Simulation summary

- (01-12) La₃ScO₆ surface (space group R-3), terminated by O (out of LaO₂) over LaO (out of LaO₂) and La, from the bulk band edges: hybrid DFT (HSE06) ionization energy 6.26 eV
- (110) K₂HgO₂ surface (space group I4/mmm), terminated by K₂HgO₂ over K₂HgO₂, from the bulk band edges: DFT (r2SCAN) ionization energy 4.32 eV